- α-Co₂Si, double counting: fixed, bands: pbesol, kelvin: 600: PBEsol+DMFT at 600 K with a fixed double counting DMFT magnetic-ion character of the band-edge states (lesser of the two edge values, 0 if there is no gap or a broad band defines it) 0.00 %
- Cu₇MnFe₁₀O₂₄ (C2/m, No. 12): r2SCAN calculated electronic band gap 0.52 eV
- KFeSiO₄ (P2₁/c, No. 14): r²SCAN+U magnetic moment 0.00 Bohr magnetons per atom
- LiCo₂Si (Fm3̄m, No. 225): r2SCAN magnetic moment 0.00 Bohr magnetons per atom